Computed values

Calculations on N_O in amorphous In-Ga oxide (In:Ga = 2:1) (site mean) with HISS (remark: a learned potential made the glass; not checked against measurements, and a related check on crystals missed) yield a (-/+) CTL below the CBM of 0.96 eV and a (-/+) CTL above the VBM of 2.45 eV.
With r2SCAN, we obtain for F_O in amorphous In-Ga oxide (In:Ga = 1:1) (at an O site with original Ga–O bonds of 1.98 and 2.04 Å and In–O bonds of 2.16 and 2.54 Å) (remark: a learned potential made the glass; not checked against measurements; one site in one model; in a larger cell the conduction band may take its electrons) a (-/+) CTL below the CBM of -0.95 eV.
Calculations on molecular O2 at an interstitial site in a-InGaZnO4 generated with a cooling rate of 270 K/ps (averaged over sites neighbouring voids) with DD-PBE0 (remark: a learned potential made the glass; not checked against measurements, and a related check on crystals missed) yield a (2-/0) CTL below the CBM of 0.99 eV, a (-/0) CTL below the CBM of 1.19 eV and a (2-/-) CTL below the CBM of 0.76 eV.
Calculations on F_O in amorphous In-Zn oxide (In:Zn = 2:1) (O site, first-shell In at 2.07, 2.15, 2.23 and 2.52 Å in the undefected cell) with DD-PBE0 (remark: a learned potential made the glass; not checked against measurements; one site in one model; the ion has left its site, so it's more like an interstitial near a neutral vacancy) yield a (-/+) CTL below the CBM of -0.78 eV.
With DD-PBE0, we obtain for O interstitial in amorphous In-Zn-O (In:Zn = 5:1) (site optimized at q = 0 to a peroxide unit, with In neighbors 2.16 and 2.24 Å from one O and 2.16 and 2.28 Å from the other) (remark: a learned potential made the glass; not checked against measurements, and a related check on crystals missed; one site in one model; includes a lasting rearrangement of the glass) a (2-/0) CTL below the CBM of 0.62 eV and a (2-/0) CTL above the VBM of 1.76 eV.
With HISS, we obtain for Cl on O's site in amorphous Ga2O3 (at an O site originally bonded to Ga at 1.86 Å, Ga at 1.86 Å, Ga at 1.89 Å) (remark: a learned potential made the glass; not checked against measurements; one site in one model; may include the glass's own relaxation; includes a lasting rearrangement of the glass) a (-/+) CTL below the CBM of 0.40 eV.
Calculations on an O-O dimer formed by self-trapped holes (peroxide, defect charge +2) in an amorphous oxide with cation ratio In:Ga:Zn = 10:1:1 (on atoms up to a few Å from an O site at the VB top, whose original bonds measured 2.08 Å to Zn and 2.10, 2.11 and 2.21 Å to In) with HISS (remark: a learned potential made the glass; not checked against measurements, and a related check on crystals missed; one site in one model) yield a (0/2+) CTL below the CBM of 1.74 eV and a (0/2+) CTL above the VBM of 1.24 eV.
Calculations on interstitial O in a non-crystalline In-Ga-Zn mixed oxide (In:Ga:Zn = 1:1:2 by moles of metal) (site forming a peroxide in charge state 0, one O bonded to Zn (2.01 Å) and In (2.17 Å), the other to Zn (1.97 Å) and In (2.29 Å)) with HSE06 (relaxed in HSE06) (remark: a learned potential made the glass; not checked against measurements, and a related check on crystals missed; the RPA puts such levels lower in energy; one site in one model; includes a lasting rearrangement of the glass) yield a (2-/0) CTL below the CBM of 0.95 eV.
With HSE06, we obtain for interstitial O in amorphous In-Ga-Zn oxide (In:Ga:Zn = 1:2:1) (at a site where it rests at charge 0 as a peroxide ion, with O bonded to Ga at 1.91 Å, Ga at 2.11 Å, and O bonded to Ga at 1.95 Å, Zn at 2.03 Å) (remark: a learned potential made the glass; not checked against measurements, and a related check on crystals missed; a single hole may be bound too weakly; one site in one model; includes a lasting rearrangement of the glass) a (-/0) CTL below the CBM of 0.36 eV, a (2-/-) CTL below the CBM of 1.47 eV, a (-/0) CTL above the VBM of 2.31 eV and a (2-/-) CTL above the VBM of 1.21 eV.
Calculations on interstitial O in a non-crystalline In-Ga-Zn mixed oxide (In:Ga:Zn = 3:2:1 by moles of metal) (site forming a peroxide in charge state 0, one O bonded to Ga (1.86 Å) and In (2.18 Å), the other to Ga (2.16 Å) and In (2.17 Å)) with r2SCAN (remark: a learned potential made the glass; not checked against measurements, and a related check on crystals missed; the RPA puts such levels lower in energy; one site in one model) yield a (2-/0) CTL below the CBM of 0.44 eV.
Calculations on N_O in amorphous Ga-Zn oxide (Ga:Zn = 1:5) (oxygen site, original nearest neighbors: Ga 1.81 Å, Zn 1.86 Å, Zn 1.92 Å) with HISS (remark: a learned potential made the glass; not checked against measurements, and a related check on crystals missed; a single hole may be bound too weakly; one site in one model; includes a lasting rearrangement of the glass) yield a (0/+) CTL below the CBM of 1.06 eV and a (0/+) CTL above the VBM of 2.35 eV.
Calculations on an interstitial O2 molecule in amorphous In-Ga oxide (In:Ga = 1:5) (at a site beside a void where it rests at charge 0 as a triplet O2 molecule, with O bonded to no metal, and O bonded to no metal) with DD-PBE0 (remark: a learned potential made the glass; not checked against measurements, and a related check on crystals missed; one site in one model) yield a (-/0) CTL below the CBM of 1.56 eV.
With r2SCAN, we obtain for interstitial H in a non-crystalline In-Ga-Zn mixed oxide (In:Ga:Zn = 3:1:1 by moles of metal) (168-atom model no. 7) (remark: a learned potential made the glass; not checked against measurements; the RPA puts such levels lower in energy) a thermodynamic transition level (+1/-1) below E_C (most favorable site per charge state, only hydride configurations at q = -1) of -1.32 eV.
Calculations on F on O's site in amorphous Ga-Zn oxide (Ga:Zn = 5:1) (at an O site originally bonded to Ga at 1.80 Å, Ga at 1.83 Å, Zn at 2.03 Å) with r2SCAN (remark: a learned potential made the glass; not checked against measurements; one site in one model; the ion has left its site, so it's more like an interstitial near a neutral vacancy) yield a (-/+) CTL below the CBM of -0.28 eV.
With r2SCAN, we obtain for the peroxide state of self-trapped holes (charge +2) in amorphous In-Zn oxide with cation ratio In:Zn = 1:1 (within a few angstroms of a valence-band-edge oxygen atom, originally with zinc neighbors at 1.95, 1.97 and 2.16 Å and one indium at 2.17 Å) (remark: a learned potential made the glass; not checked against measurements, and a related check on crystals missed; one site in one model) a (0/2+) CTL below the CBM of 0.80 eV and a (0/2+) CTL above the VBM of 0.04 eV.
With rev-vdW-DF2, we obtain for magnesium on the boron site in freestanding monolayer h-BN (remark: the conduction band edge is a weakly bound state; such values missed their lab check) a (0/+) CTL below the CBM of 4.74 eV and a (-/0) CTL below the CBM of 2.92 eV.
With HSE06 (relaxed in HSE06), we obtain for N_O in amorphous In-Zn oxide (In:Zn = 1:5) (O site, first-shell Zn at 1.96, 1.99, 2.01 and 2.09 Å in the undefected cell) (remark: a learned potential made the glass; not checked against measurements, and a related check on crystals missed; one site in one model) a (0/+) CTL below the CBM of 0.39 eV, a (-/0) CTL below the CBM of 0.71 eV, a (-/+) CTL above the VBM of 1.59 eV, a (0/+) CTL above the VBM of 1.75 eV and a (-/0) CTL above the VBM of 1.44 eV.
Calculations on substitutional N at the O site in a-InGaZnO with In:Ga:Zn = 2:1:1 (site mean) with HISS (remark: a learned potential made the glass; not checked against measurements, and a related check on crystals missed; a single hole may be bound too weakly) yield a (0/+) CTL below the CBM of 1.23 eV, a (-/0) CTL below the CBM of 1.11 eV, a (0/+) CTL above the VBM of 2.03 eV and a (-/0) CTL above the VBM of 2.14 eV.
With r2SCAN, we obtain for interstitial O in amorphous In-Ga-Zn oxide (In:Ga:Zn = 4:2:3) (at a site where it rests at charge 0 as a peroxide ion, with O bonded to In at 2.11 Å, In at 2.29 Å, and O bonded to In at 2.17 Å, In at 2.21 Å) (remark: a learned potential made the glass; not checked against measurements, and a related check on crystals missed; a single hole may be bound too weakly; one site in one model) a (-/0) CTL below the CBM of 0.28 eV, a (2-/-) CTL below the CBM of 0.45 eV, a (-/0) CTL above the VBM of 0.84 eV and a (2-/-) CTL above the VBM of 0.68 eV.
With HSE06 (relaxed in HSE06), we obtain for a-In2O3:O_i (at the position where it settles into a peroxide moiety at charge 0, one O threefold coordinated by In at 2.17, 2.46 and 2.46 Å, the other twofold at 2.12 and 2.22 Å) (remark: a learned potential made the glass; not checked against measurements, and a related check on crystals missed; the RPA puts such levels lower in energy; one site in one model; includes a lasting rearrangement of the glass) a (2-/0) CTL below the CBM of 0.38 eV.
Calculations on an interstitial O2 molecule in amorphous In-Ga-Zn oxide (In:Ga:Zn = 1:3:2) (mean over sites beside voids) with HISS (remark: a learned potential made the glass; not checked against measurements, and a related check on crystals missed) yield a (2-/0) CTL below the CBM of 1.15 eV, a (-/0) CTL below the CBM of 1.25 eV and a (2-/-) CTL below the CBM of 1.05 eV.
With DD-PBE0, we obtain for N on O's site in amorphous In-Ga oxide (In:Ga = 1:2) (at an O site originally bonded to Ga at 1.81 Å, Ga at 1.86 Å, In at 2.06 Å) (remark: a learned potential made the glass; not checked against measurements, and a related check on crystals missed; one site in one model) a (-/+) CTL below the CBM of 1.42 eV and a (-/+) CTL above the VBM of 2.49 eV.
Calculations on interstitial O in amorphous In-Zn oxide (In:Zn = 1:3) (at a site where it rests at charge 0 as a peroxide ion, with O bonded to Zn at 1.98 Å, In at 2.18 Å, and O bonded to Zn at 1.94 Å, Zn at 2.08 Å, In at 2.27 Å) with HSE06 (remark: a learned potential made the glass; not checked against measurements, and a related check on crystals missed; a single hole may be bound too weakly; one site in one model) yield a (2-/-) CTL below the CBM of 1.07 eV and a (2-/-) CTL above the VBM of 1.01 eV.
Calculations on an O2_i molecule in a-In-Ga-Zn-O at an In:Ga:Zn atomic ratio of 3:1:2 (void-adjacent site where it sits as triplet O2 in charge state 0, neither O bonded to a metal) with r2SCAN (remark: a learned potential made the glass; not checked against measurements, and a related check on crystals missed; one site in one model) yield a (-/0) CTL below the CBM of 0.09 eV.